When the gas-phase insertion reaction of SiHCl with TiBr4 giving Ti(SiHBrCl)Br3 is calculated with ωB97X-D3(BJ), the Ti-Br distance (broken bond, in the product) is 3.80 Å, the Ti-Br Mayer bond order (broken bond, in the product) is 0.06, the Ti-Si distance (new bond in the product) is 2.49 Å, the Ti-Si Mayer bond order (new bond in the product) is 0.92, the Si-Br distance (new bond in the product) is 2.20 Å and the Si-Br Mayer bond order (new bond in the product) is 1.16.